First-principles data

ZnSiO3 (Ibam) (-1.2% uniaxial strain along [001]) was studied in PET-OMat-S (machine-learned potential), where its energy relative to the unstrained structure equals 1.112 meV atom⁻¹ and its uniaxial stress σ (positive in tension) equals -2.014 GPa.